{"formula": "Fe2Co7Si3", "sg": "Immm", "xc": "DFT-r2SCAN", "density ρ [g/cm^3]": 7.81, "E_hull (compound itself excluded from the hull) [meV per atom]": -2, "cohesive energy (E_coh) [eV atom⁻¹]": 5.07, "electronic density of states at the Fermi level N(EF) [per eV per atom]": 0.20}